Computed values

Task: estimate the GW (G0W0@PBE) result for AlTaO₄ (aluminium tantalate) [I4̄m2, no. 119] ((001) in-plane biaxial strain of -3%).
Answer: calculated minimum direct energy gap 4.045 eV